Calculated properties

When W<sub>2</sub>MoSi<sub>6</sub> (C222) is calculated with PET-OMat-S (machine-learned potential), the formation energy per atom is -0.33 eV/atom.

When a neutral oxygen monovacancy (next to 2 Ge and 1 Ti) in TiGeO<sub>4</sub> (Cmmm) (24 atoms per supercell) is calculated with DFT-HSE06, the computed max. energy gap near E<sub>F</sub> is 1.157 eV and the computed E<sub>LUMO</sub> − E<sub>HOMO</sub> is 1.157 eV.

We ran LAK on the (001) AgP<sub>2</sub> surface (P2<sub>1</sub>/c) (film thickness 14.2 Å) and found that its EA is 4.99 eV.

We ran PBEsol+D3(BJ) on a neutral sulfur monovacancy (site 1 of 3) in a sheet of Ga<sub>8</sub>Se<sub>5</sub>S<sub>3</sub> (32 atoms per supercell) and found that its computed max. energy gap near E<sub>F</sub> is 0.730 eV and its computed E<sub>LUMO</sub> − E<sub>HOMO</sub> is 0.730 eV.

When a (010) film of FeTe2 (about 9 Å thick, with Se for the outermost Te) is calculated with DFT-PBE, the E<sub>vac</sub> − E<sub>F</sub> is 4.85 eV.

We ran MACE-MPA-0 (machine-learned potential) on Cu3Pt (Pm-3m) and found that its Hill shear modulus is 57.35 GPa, its Hill-averaged Young's modulus is 153.0 GPa, its mixing enthalpy (reference states: Cu and Pt, both in space group Fm-3m) is -138.8 meV atom⁻¹, its Poisson's ratio ν<sub>H</sub> in the Hill approximation is 0.334, its speed of sound (longitudinal, polycrystalline) is 4.320 km s⁻¹ and its v<sub>t</sub> (polycrystal) is 2.156 km s⁻¹.

We ran DFT-PBEsol on the (11-20) Ga<sub>2</sub>NAs surface (P3m1) (film thickness 7.1 Å) and found that its EA is 4.37 eV.

When neutral antisite antimony on the tellurium sublattice (site 1 of 4) in SnGeSb<sub>4</sub>Te<sub>8</sub> (C2/m) (42-atom supercell, elemental reference states) is calculated with DFT (LDA) (remark: doubtful: it includes the strain energy of another functional's geometry), the formation energy E<sub>f</sub> is 0.58 eV.

We ran DFT-PBE on Na<sub>12</sub>Au<sub>2</sub>CuAgO<sub>8</sub> (Amm2) and found that its crystallographic density D<sub>x</sub> is 3.663 g/cm^3, its average distance from each atom to its closest neighbor is 2.145 Å, its lattice parameter along the a axis is 4.627 Å, its lattice parameter b is 13.71 Å, its cell parameter along the c axis is 13.85 Å and its mean Cu–neighbor distance (2 nearest neighbors) is 1.816 Å.

We ran DFT-PBE on the (10-10) cinnabar-type HgTe surface (film thickness 9.6 Å) and found that its average distance from each atom to its closest neighbor is 2.749 Å, its distance between the top and bottom atomic planes of the slab is 9.138 Å and its minimum nearest-neighbour distance is 2.710 Å.

We ran DFT-PBEsol on phosphorus substituting for carbon (site 3 of 4) in Zr<sub>2</sub>Ta<sub>5</sub>C<sub>7</sub> (C2/m) (1 of 21 replaced) and found that its DOS within ~0.4 eV of E<sub>F</sub> is 0.291 states/eV per atom.

When Ti<sub>3</sub>CN<sub>2</sub> (Immm) is calculated with PET-OMat-S (machine-learned potential) (remark: without LO-TO splitting), the highest-frequency Γ mode without LO–TO splitting is 650 cm^-1.

We ran SevenNet-0 (machine-learned potential) on Y2Hf2O7 (C2/m) and found that its formation energy per atom is -3.54 eV/atom.

When the (11-20) InBP<sub>2</sub> surface (P3m1) (film thickness 3.6 Å) is calculated with DFT-r2SCAN, the specific surface energy is 0.13 J/m2.

When ScInO<sub>3</sub> (R3c) is calculated with PW91, the cell volume per atom is 12.7 Å^3/atom.

We ran DFT-PBE on the (10-10) surface of CoCu (P-3m1) (4.4 Å film) and found that its E<sub>vac</sub> − E<sub>F</sub> is 4.70 eV.